First-principles data

## InAlN₂ (space group Pna2₁), (100) surface, 8.6 Å film
r²SCAN results
IP: 5.4 eV

## Ca₂SbBr (space group P6̄m2)
HSE06@PBE results
theoretical minimum direct band gap: 2.158 eV

## NiAs-type VP (space group P63/mmc)
PBEsol results
density of states within about 0.2 eV of the Fermi energy: 0.645 states/eV per atom
mean carrier speed at the Fermi energy: 2.346 10⁵ m/s

## wurtzite CdTe, (101̄0) surface, 16.2 Å film
PBE results
IP: 5.3 eV
lab value: CdTe (phase not stated): ionisation energy 5.78 eV (photothreshold)

## In2Al3As5 (space group Cm)
rev-vdW-DF2 results
theoretical largest gap near E_F: 0.652 eV
theoretical occupied-unoccupied gap: 0.652 eV

## BiSb3S3Te3 (space group Cm), sheet, 1 layer
LDA results
conduction-band effective mass: 0.13 m_0

## AlBAs2, (11-20) film, about 9 Å thick ({110} on the underlying cubic axes)
HSE06 results
theoretical minimum direct band gap: 1.519 eV

## Zr₂InC MAX phase, (101̄0) surface, 14.4 Å film
PBE results
work function: 3.3 eV